Ba2 Ca4 Mg3 Sr3 (C2/m) by PBEsol -> volume 41.0 Å³ per atom
Mg3 Sn1 Te4 (P4/mmm) by HSE12s -> volume 27.7 Å³ per atom
Cd1 Cu2 Se4 Si1 (Pmn2₁), under uniaxial strain of +2% in the [010] direction by PBEsol -> volume 22.1 Å³ per atom
Cd1 S4 Se2 Zn5 (P3m1), at 2 GPa by PBEsol -> volume 20.5 Å³ per atom